When B2CuIr2 (I4/mmm, no. 139) is calculated with DFT (r2SCAN), the reflectance (450 nm) is 51 %, the reflectance (550 nm) is 51 %, the reflectance (633 nm) is 49 % and the reflectance (650 nm) is 49 %.

When RbTlPu2Cl8 (P2/m) is calculated with r2SCAN+rVV10, the nearest neighbours (Pu–Cl) is 2.66 Å, the nearest neighbours (Tl–Cl) is 3.13 Å and the nearest neighbours (Rb–Cl) is 3.19 Å.

We ran r2SCAN+rVV10 on CTe3Ti3 (P2_1/m, no. 11) and found that its unscreened plasma energy of free electrons is 2.12 eV, its least unscreened plasma energy over polarisations is 0.56 eV, its lowest plasmon is 18.71 eV, its sunlight absorbed by an opaque piece is 53 %, its daylight through a 10 nm film is 33 % and its width of hyperbolic range is 0.31 eV.

We ran DFT (r2SCAN) on LaPt2Y3 (Pmc2_1, no. 26) and found that its elastic constant (C11) is 99.4 GPa, its elastic constant (C12) is 62.3 GPa, its elastic constant (C13) is 48.3 GPa, its elastic constant (C22) is 97.4 GPa, its elastic constant (C23) is 49.4 GPa and its elastic constant (C33) is 96.6 GPa.